First-principles data

We ran DFT-r2SCAN on H_i in amorphous InGaZnO₄ with a low mass density of 5.53 g/cm³ (-1 charge state, H coordinated to two In (1.91, 2.02 Å) and one Zn (2.18 Å), nearest O 2.42 Å from H) (remark: a learned potential made the glass; this method's wavenumbers just missed their lab check) and found that its wavenumber of the stiffest harmonic H mode is 1341 cm⁻¹ and its H Bader charge is -0.48 e.